When CrNbN in P4/nmm is calculated with r2SCAN, the maximum ρλ over the transport axes is 348 ×10⁻¹⁶ Ω m².
We ran GW (G0W0@r2SCAN) on Cu2GaAlSe2S2 in C2 and found that its VBM quasiparticle weight Z is 0.72 and its quasiparticle weight at the conduction band minimum is 0.79.
We ran r2SCAN on HfTiMnCo in P4mm and found that its D(EF) is 0.28 per eV per atom.
We ran r2SCAN on YAu2InGa in P4/nmm and found that its calculated Eg^SOC is 0.00 eV.
When Tb2FeSi2 in C2/m is calculated with r2SCAN, the bulk modulus B is 92 GPa.
When TlPd3O4 in Fm-3m is calculated with r2SCAN, the electron DOS mass mde is 7.9 m₀, the Nc at 300 K is 5.5e+20 cm⁻³, the splitting between the lowest and second-lowest conduction bands is 0.02 eV, the valence-band hole effective mass is 1.6 m₀, the density-of-states mass md* for holes is 2.4 m₀ and the valence-band effective DOS at 300 K is 9.5e+19 cm⁻³.
When Mg8Au in I4/mmm is calculated with r2SCAN, the E_form is -0.13 eV/atom.
We ran r2SCAN on Zr2CuSb3 in P-4m2 and found that its number of 5p electrons per antimony atom in filled states is 3.6 and its occupied Sb 5p band center relative to the Fermi level is -2.76 eV.